Simulation summary

Task: estimate the r2SCAN+rVV10 result for RbGaAl2I8 (P-3).
Answer: unsigned quadrupole coupling constant (QCC) of Ga 1.92 MHz, highest ν$_{NQR}$(Ga) 0.961 MHz, main component V$_{zz}$ of the EFG tensor at Al -0.169 ×10²¹ V/m², quadrupole asymmetry parameter for aluminum 0.00, unsigned quadrupole coupling constant (QCC) of Al 0.601 MHz and highest ν$_{NQR}$(Al) 0.180 MHz

Task: estimate the DFT-r2SCAN result for orthorhombic La$_2$Ir$_3$Pd$_2$B$_4$ (Fmmm).
Answer: unsigned quadrupole coupling constant (QCC) of Pd 83.9 MHz, highest ν$_{NQR}$(Pd) 22.5 MHz, main component V$_{zz}$ of the EFG tensor at B 1.11 ×10²¹ V/m², quadrupole asymmetry parameter for boron 0.60, unsigned quadrupole coupling constant (QCC) of B 1.09 MHz and highest ν$_{NQR}$(B) 0.574 MHz